{"formula": "Nb5N6", "sg": "P63/mcm, hexagonal", "case": "-2.4% (10-10) biaxial strain", "xc": "MACE-MPA-0 (machine-learned potential)", "strain energy per atom [meV/atom]": 21.84, "average of the two in-plane principal stresses (tension taken as positive) [GPa]": -13.31}
{"formula": "Cd3HgS2Se2", "sg": "Pmm2, orthorhombic", "case": "under biaxial strain of +1.5% in the (100) plane, other dimensions fixed", "xc": "MACE-MPA-0 (machine-learned potential)", "strain energy per atom [meV/atom]": 3.834, "average of the two in-plane principal stresses (tension taken as positive) [GPa]": 1.392}
{"formula": "In3PAsSb", "sg": "Imm2, orthorhombic", "case": "+1.5% (100) biaxial strain", "xc": "PBE", "strain energy per atom [meV/atom]": 3.861, "average of the two in-plane principal stresses (tension taken as positive) [GPa]": 1.351}
{"formula": "MnCoNi6", "sg": "C2/m", "case": "+1% biaxial strain in the (001) plane, other dimensions held", "xc": "MACE-MPA-0 (machine-learned potential)", "strain energy per atom [meV/atom]": 2.962, "average of the two in-plane principal stresses (tension taken as positive) [GPa]": 4.130}